VB2 [Cmmm]; GGA-PBEsol; density of states within about 0.4 eV of the Fermi level 0.402 states/eV per atom
SnSi5C6 [P3m1], C_{i}^0 defect, 36-atom cell; GGA-PBE; largest shift of a host atom 0.609 Å
NaLaZr2O6 [Imm2], N_{O} defect (site 2 of 3), 1 in 18; r²SCAN; substitution energy 5.36 eV
Ga5PAs4 [Cm], neutral P-on-As antisite (site 4 of 4), 30-atom cell, from the pure elements; GGA-PBEsol; formation energy -0.16 eV
CrSi [P213], (001) surface, 4.5 Å film; LDA (remark: doubtful); density of states within about 0.2 eV of the Fermi level 0.581 states/eV per atom
CaCu5 [P6/mmm], Ta_{Ca} defect, 25% Ta; r²SCAN; density of states within about 0.4 eV of the Fermi level 0.487 states/eV per atom
beta-Ga2O3 [C2/m], (100) surface, 6.1 Å film; r²SCAN (remark: doubtful: it includes the strain energy of another functional's geometry); surface energy 0.68 J/m²
CsBaI3(010) surface [Pnma], 5.2 Å film; PBE0@PBE; ionization potential 7.48 eV
Ga3AlAs3Sb(11-20) surface [P3m1], 4.1 Å film; GGA-PBE; ionization potential 5.43 eV
MgZnSi2N4 [P2/m]; GGA-PBE; density 4.814 g/cm³; mean distance to the nearest neighbour 1.993 Å; mean distance from Zn to its 6 nearest neighbours 2.202 Å; mean distance from Mg to its 6 nearest neighbours 2.198 Å
spinel ZnCr2O4, Va_{Cr}^0 defect, 28-atom cell; GGA-PBEsol (remark: not the ground state); theoretical gap between filled and empty levels 0.000 eV
Bi2Te2Se [R-3m], sheet, 3 layers; PBE+D3(BJ); electron affinity 4.62 eV